Calculated properties

crystal  space group  case  functional  result  expt.
2H-tungsten disulfide  P63/mmc, #194  shear strain of +1.2% between the [1-100] and [0001] directions  rVV10  computed lowest direct bandgap 1.698 eV  unstrained WS2 (P63/mmc): smallest direct gap 2.0 eV (300 K, A exciton transition energy, exciton binding not added)
bcc SF6  Im-3m  at 8 GPa  HSE06+D3  computed lowest direct bandgap 9.608 eV  -
RbAsS3  Immm, #71  using the CsAsS3 cell parameters  DFT-HSE06  computed lowest direct bandgap 2.685 eV; direction-averaged hole mass mh (harmonic mean) 1.439 m₀  -
Zn6S2Te3Se  P1, #1  -  GLLB-SC  computed lowest direct bandgap 1.960 eV  -